According to LC-ωPBE-D3(BJ)/SMD//B3LYP-D4, the aqueous cleavage of the Si-O bond of Si(OH)3-OSi(OH)3 (a cluster model of SiO2) by water (helped by NH3) (3 further explicit waters, etchant at 1 mol/L, associative path) (remark: this method missed its lab check) has a Gibbs energy barrier at 25 °C (largest rise from the reactants or any minimum reached first) of 56.8 kJ/mol and a log10 of the Eyring rate per bond in s⁻¹ (25 °C, 1 mol/L of etchant) of 2.8.
At the GGA-PBEsol level, zb-AlN:Y with Y on 33.3% of cation sites (fully relaxed Al32Y16N48 supercell, one special quasi-random structure) (remark: not checked against measurements) shows an energy relative to the wurtzite phase of 95.7 meV per formula unit.
At the vdW-DF2 level, SiMe4 adsorbed on bare Ni(111) (associative (non-dissociative) adsorption at 1.20 nm⁻²) (remark: the same calculation in r2SCAN+rVV10 missed its lab check) shows an adsorption energy (negative if bound) of -0.38 eV.
According to r²SCAN, an In atom (bonded to 6 O at 2.10 to 2.36 Å) in a-In-Zn-O (cation ratio In:Zn = 2:1) (pristine structure from quench run 2) (remark: such values missed their lab check, which had only other elements; a learned potential made the glass) has a quadrupole coupling C_Q of ¹¹⁵In of 211 MHz and a field-gradient asymmetry η of 0.32.